DFT results

Calculations on RuO4 adsorbed on a full inhibitor layer of octylphosphonic acid (bound by OctPO3H2 → PC8H18O3* + ½ H2; 5.0 per nm²), less one molecule per cell, on bare TiN(100) (1.78 nm² cell) with r²SCAN+rVV10 (remark: its electronic state is in doubt) yield a shortest O–H distance between the molecule and an inhibitor (O in the molecule, H in the inhibitor) of 1.52 angstrom, a minimum interatomic distance between O of the adsorbed molecule and Ti of the substrate surface of 1.77 angstrom, a vertical position of the precursor's Ru atom relative to the topmost non-hydrogen atom of the unperturbed layer, positive above of -9.0 angstrom and an adsorbate net charge from Bader analysis of -1.70 e.